Na2HgSnCl6 (R3) by rMGGAC => average electron effective mass 0.76 m₀
YbOCl (No. 166) by HSE06+D3 => average electron effective mass 1.22 m₀
NaLiZrF6 (No. 149) by LDA (remark: doubtful) => average electron effective mass 4.98 m₀
Hf3ZrO8 (No. 115), ε_biax = -1% in the (001) plane by r2SCAN => average electron effective mass 1.12 m₀
ScGaN2 (No. 156), external pressure of 3 GPa by mBJ => average electron effective mass 0.29 m₀
InSnO3 (P-31m) by HSE06 => average electron effective mass 0.23 m₀
wurtzite ZnTe (No. 186), [11-20] axis strained uniaxially by -2% by HSE12s => average electron effective mass 0.12 m₀; vs experiment: unstrained ZnTe (F-43m): electron mass = 0.124 m_e
LiYNiSn (No. 216) by r2SCAN => average electron effective mass 0.71 m₀
Al2GeSe (No. 122), ε_biax = -2.4% in the (001) plane by optB88-vdW (remark: doubtful) => average electron effective mass 0.36 m₀
dimorphite (As4S3) (No. 62), external pressure of 1.5 GPa by r²SCAN+D3(BJ) => average electron effective mass 0.92 m₀
AgCNS (No. 15), ε_biax = -0.5% in the (100) plane by r2SCAN => average electron effective mass 0.70 m₀
In3GaTe4 (No. 156) by r²SCAN+D3(BJ) => average electron effective mass 0.10 m₀
Sc2C3N6 (No. 167), external pressure of 10 GPa by r2SCAN => average electron effective mass 1.11 m₀
C10Br8N2 (No. 14), external pressure of 2 GPa by HSE06+D3(BJ) => average electron effective mass 1.78 m₀
CdHgZn3Se5 (Imm2), +3% biaxial strain in the (001) plane, other dimensions held by r2SCAN => average electron effective mass 0.08 m₀
BaCaTi2O6 (Amm2) by vdW-DF-C09 => average electron effective mass 0.66 m₀